PBEsol on HSE06 geometries predicts that Os on Ti's site in rutile TiO2 (P42/mnm) (charge 0, spin 1, about D2h symmetry, nucleus: Ti with 6 O at 1.91 to 2.00 Å, 3.59 Å from the atom with the most spin, mean of 4 alike) (remark: not checked against measurements) has a quadrupole coupling eQVzz/h of ⁴⁷Ti of -16.4 MHz.